Computed values

With DFT (PBEsol), we obtain for orthorhombic Co1 Ni1 Pt1 Si3 in Pmm2, No. 25 ([100] axis strained uniaxially by -1.2%) a volume of 13.4 Å³/atom.

Calculations on trigonal Al3 O14 Sb1 Si2 Sr3 in P321, No. 150 with DFT (PBEsol) yield a volume of 12.7 Å³/atom.